compound, space group, system, method, remark, result
rhombohedral Al2O3 (aluminum oxide), No. 167, "(10-11) surface plane, corundum-type structure, 15.7 Å slab, with a stepped cut in a cell of 5.13 × 8.46 Å at 95°, for the outermost O atom", r²SCAN, -, Bader charge -1.63 e; d_min(O-Al) 1.689 Å
HfB2, P6/mmm, "(10-10) surface, AlB2-type structure, 16.3 Å slab, with a stepped cut in a cell of 4.69 × 4.69 Å at 96°, on one of the slab's two faces, for the B atom 0.63 Å below the outermost atom", r²SCAN, r2SCAN probably overstates the clean faces' magnetism, Bader charge -0.62 e; shortest B-B interatomic distance 1.586 Å